Computed values

Compound  Space group  System  Theory  Cell volume per atom [Å^3/atom]
Rb2CdHfSe4  P-6m2  +0.75% biaxial strain parallel to (0001)  rev-vdW-DF2  34.7